Calculated properties

Calculations on As replacing Ge in rutile germanium(IV) oxide [P4<sub>2</sub>/mnm] (defects of charge +1, no scattering by free electrons or holes, mean over crystal directions) with HSE06 (partly with r2SCAN force constants) + T-matrix and Boltzmann transport (remark: the same calculation in r2SCAN missed its lab check on dopants that give free carriers; the defect's scattering is probably a little low; the change in the bonds probably reaches beyond the atoms calculated) yield a k<sub>L</sub> (300 K, defect conc. 1e17 cm⁻³) of 52.5 W/m·K, a phonon thermal conductivity at room temperature and a defect density of 1 × 10¹⁸ cm⁻³ of 52.4 W/m·K, a κ<sub>lat</sub>(300 K) at a defect concentration of 1×10¹⁹ cm⁻³ of 52.3 W/m·K, a phononic thermal conductivity at room temperature with 1 × 10²⁰ defects per cubic centimeter of 50.6 W/m·K and a phonon heat conductivity for 1 × 10²¹ defects per cubic centimeter at room temperature of 40.6 W/m·K.